Simulation summary

Within transition-state theory on HSE06-D3(BJ)//r2SCAN+rVV10, H2 adsorbed on a full inhibitor layer of acetylacetone (enol) (bound by Hacac + OH* → C5H7O2* + H2O; 3.6 per nm²) on amorphous Al$_2$O$_3$ with 7.2×10¹⁴ OH/cm² (1.11 nm² periodic slab model) (remark: r2SCAN+rVV10 missed its lab check on layers' densities and losses; one patch of a glass that a learned potential made; the slab has a lower form) is found to have a decadic logarithm of the molecular desorption rate constant in s⁻¹ at 150 °C of 12.9 and a decadic logarithm of the molecular desorption rate constant in s⁻¹ at 450 °C of 13.2.